Pt2HfMgSb2 (R3m) was studied in G₀W₀@HSE06 with spin-orbit coupling, where its inversion energy by G0W0 (negative if inverted) equals -0.33 eV and its margin of the class by G0W0 equals 0.33 eV.
BiIn2BaSb (P2/m) was studied in G₀W₀@HSE06 with spin-orbit coupling, where its inversion energy by G0W0 (negative if inverted) equals 0.15 eV, its margin of the class by G0W0 equals 0.15 eV and its lasting inversion energy by G0W0 equals 0.15 eV.
Sn4Pb2SrBa2 (C2/m) was studied in G₀W₀@HSE06 with spin-orbit coupling, where its inversion energy by G0W0 (negative if inverted) equals -1.65 eV, its margin of the class by G0W0 equals 0.91 eV and its lasting inversion energy by G0W0 equals -0.91 eV.
Ge3As2Te6 (R-3m) was studied in G₀W₀@HSE06 with spin-orbit coupling, where its inversion energy by G0W0 (negative if inverted) equals 0.14 eV, its margin of the class by G0W0 equals 0.14 eV and its lasting inversion energy by G0W0 equals 0.14 eV.
Au2CaSrAs2 (P-3m1) was studied in G₀W₀@HSE06 with spin-orbit coupling, where its inversion energy by G0W0 (negative if inverted) equals -0.85 eV, its margin of the class by G0W0 equals 0.09 eV and its lasting inversion energy by G0W0 equals -0.09 eV.
Li2TlBi (Fm-3m) was studied in G₀W₀@HSE06 with spin-orbit coupling, where its inversion energy by G0W0 (negative if inverted) equals -0.40 eV, its margin of the class by G0W0 equals 0.40 eV and its lasting inversion energy by G0W0 equals 0.00 eV.
Within G₀W₀@HSE06 with spin-orbit coupling, Lu2SiBr2 (P-3m1) is found to have an inversion energy by G0W0 (negative if inverted) of 1.10 eV and a margin of the class by G0W0 of 1.10 eV.
Ge3As2Se6 (R-3m) was studied in G₀W₀@HSE06 with spin-orbit coupling, where its inversion energy by G0W0 (negative if inverted) equals 0.68 eV, its margin of the class by G0W0 equals 0.68 eV and its lasting inversion energy by G0W0 equals 0.68 eV.